Mn_4/F-TiN(111) (full F layer on the next N sites), lowest heaped or upright form by r2SCAN+rVV10 (remark: an idealized termination) → minimum intra-cluster Mn-Mn bond length 2.58 angstrom, shortest distance to a surface F atom 2.11 angstrom, Bader charge transfer from the cluster to the support (positive when the cluster loses electrons) 0.99 e, Σm_Hirshfeld over the cluster atoms (spin only) 8.9 Bohr magnetons, E_adh (vs. isolated cluster at its as-adsorbed geometry, positive if bound) 1.20 eV
rhombohedral GaInO4Zn (R3m), oxygen vacancies, ordered model, (1 Ga + 3 Zn)-coordinated O site, charge +2 by r2SCAN + T-matrix (remark: not checked against measurements; the defect's scattering is probably a little low; a charged defect's resonance can depend on the cell's size; the real, disordered material conducts heat much less well; a lower structure may have been missed; this charge state may not be the stable one) → lowest phonon scattering resonance frequency (sharp or broad) from phase-shift analysis 2.3 THz
splitting of the silicon model compound SiH2(SiH3)-SiH3 at the Si-Si bond by HF in water, 1 further explicit water, etchant at 1 mol/L, associative path by DLPNO-CCSD(T)/CBS//B3LYP-D4 plus ωB97M-V/SMD solvation (remark: this method missed its lab check) → G(reactant complex) − G(separated reactants) at 25 °C 23.9 kJ/mol, free energy of TS1 (Si–F formation with H transfer) relative to the isolated reactants at 25 °C 165.9 kJ/mol, free energy of the second transition state (Si–Si bond breaking with hydrogen transfer) with respect to the isolated reactants at 25 °C 165.2 kJ/mol, free energy of the product complex with respect to the isolated reactants at 25 °C -48.1 kJ/mol
breaking of the Si-O bond in a cluster model of SiO2, Si(OSiH3)(OH)2-OSiH3, on reaction with HF2⁻ in the aqueous phase, 4 further explicit waters, etchant at 1 mol/L, associative path by ωB97M-V/SMD//B3LYP-D4 (remark: this method missed its lab check) → ΔE_elec of the reactant complex vs. separated reactants -47.5 kJ/mol, electronic energy of the first transition state (Si–F bond formation with hydrogen transfer) with respect to the isolated reactants -37.8 kJ/mol, relative electronic energy of the first intermediate (adduct, separated reactants = 0) -46.2 kJ/mol, ΔE(TS2, H transfer) relative to separated reactants -42.1 kJ/mol, electronic energy of the adduct intermediate IM2 with respect to the separated reactants -40.4 kJ/mol, electronic energy of the silicon–oxygen bond cleavage transition state (TS3) referenced to the infinitely separated reactants -38.3 kJ/mol
cubic AlRh (Pm-3m), point defect I_{i}, under 1 bar each of HI and H2, if no compound forms by r2SCAN (remark: not checked against measurements; the small cell strains the interstitial, raising its energy) → log₁₀ c_eq (dissolved I atoms per host atom, T = 100 °C) -175.9, log₁₀ c_eq (dissolved I atoms per host atom, T = 400 °C) -99.8, log₁₀ c_eq (dissolved I atoms per host atom, T = 800 °C) -64.4
In-Ga-Zn oxide (amorphous, 3:1:2 metal atomic ratio), O atom (of a hydroxyl; neighbours In at 2.08 Å (which has 6 O), In at 2.13 Å (6 O), Zn at 2.15 Å (5 O); H at 1.005 Å; 1.01 Å from the defect) at interstitial H (charge +1; as a hydroxyl; nearest metals In at 2.5 Å, Ga at 2.5 Å, In at 2.6 Å, In at 2.7 Å and Zn at 2.8 Å) by HSE06 ΔSCF on r2SCAN geometries (remark: a learned potential made the glass; without the cell's charged background, about 0.2 eV higher per unit of positive charge) → XPS chemical shift ΔE_b of the O 1s level relative to its mean in the defect-free film 1.19 eV
amorphous SiO2 bearing 2.1 trimethylsiloxy (OSiMe3) groups and 2.1 OH per nm², C atom (in C3H6O2; bonded to 3 H and C) of reacted EtCOOH (turned into C4H9O2 (with CH3 from the slab, on Si)), coverage 0.69 per nm² by PBEsol ΔSCF on r2SCAN+rVV10 geometries (remark: its lab check passed, but had no case like this; one small patch, and a learned potential made the glass; the surface is metastable, as it has a lower form; other products may be lower) → binding energy E_b of the carbon 1s level with respect to the vacuum level of the surface without adsorbates (calibrated to one measured line) 289.69 eV
W-for-Ru substitution at the Σ7 (321)[-111] STGB of CsCl-type RuAl, one solute atom per 1.00 nm² by PBEsol (remark: not checked against measurements) → Rice-Wang change in cleavage work per impurity atom (negative when embrittling), impurity at its minimum-energy site on either cleaved surface -0.24 eV
HfO4Zr (Pc), Sr_{Hf}-Ta_{Hf} complex, polar orthorhombic phase, Hf and Zr in alternate (001) planes, charge -2, spin 1/2, about C1 symmetry, nucleus: O with 1 Ta at 2.13 Å, 2 Zr at 2.17 to 2.20 Å and 1 Hf at 2.24 Å, 2.13 Å from the atom with the most spin by DD-PBE0 on HSE06 geometries → isotropic ¹⁷O hyperfine constant A_iso 0.84 MHz, axial component of the ¹⁷O hyperfine tensor, (A∥ − A_iso)/2 -3.79 MHz, nuclear quadrupole coupling constant of ¹⁷O 0.91 MHz, spin density integrated over the atom's Voronoi cell 0.042 electrons
WO3 in the amorphous state, reaction W-O + HCl → W-Cl + H-O of one molecule with one W-O bond, lowest found in a search over such bonds by rev-vdW-DF2 on r2SCAN+rVV10 geometries (remark: the same calculation in r2SCAN+rVV10 missed its lab check on reaction energies; a learned potential made the glass; its cells are open ones, with large voids; the search is unsure in glasses with a metal) → ΔE_rxn (vs. free molecule + empty glass, negative = favourable) -1.15 eV
gas-phase dissociation La(OH)(OiPr)2 → La(OiPr)2 + OH by r2SCAN-D4//ωB97X-D3(BJ) (remark: not checked against measurements) → BDE at 0 K 4.94 eV
cleavage of Ni(PF3)2* into Ni(PF3)* and PF3* on δ-Ni2Si(100) terminated by Ni (axis convention b < a < c) by optB88-vdW//rev-vdW-DF2 (remark: the same calculation in rev-vdW-DF2 missed its lab check; no saddle, as the path falls straight to the products; the top lies below the separated reactants or products) → maximum energy along the proposed reaction path, relative to the adsorbed reactant -0.09 eV